Within MVS, arsenic on the germanium site in orthorhombic palladium indium germanide (Pd7InGe2) (Fmmm) (1 of 6 replaced) is found to have a D(E) averaged from about 0.4 eV below to about 0.4 eV above EF of 0.323 states/eV per atom. A neutral vacant strontium site in trigonal sodium strontium oxide (Na2SrO2) (P-3m1) (vs. pure elements, 45 atoms/cell) was studied in r2SCAN, where its formation energy E_f equals 8.11 eV. Within rVV10, a (110) slab of tetragonal intermetallic FePt2 (I4/mmm) (slab thickness = 9.6 Å) is found to have a WF of 5.39 eV. hexagonal In2SeS (P6_3mc) was studied in HSE06+D3(BJ), where its computed max. energy gap near EF equals 1.414 eV and its computed occupied-unoccupied gap equals 1.414 eV.